| Formula | Space group | Case | Functional | Remark | Highest-frequency Γ mode without LO–TO splitting [cm-1] |
|---|---|---|---|---|---|
| zinc metasilicate | Pm-3m | - | rigid-ion Morse (force field) | without LO-TO splitting | 866 |
| Cs2MnCl4Br2 | I4/mmm | - | r2SCAN | without LO-TO splitting | 337 |
| HgBe3S3Se | R3m | - | PBEsol | without LO-TO splitting | 638 |
| VPd intermetallic | Pmma | +1.5% strain applied along the [100] axis | HSE06 | without LO-TO splitting | 229 |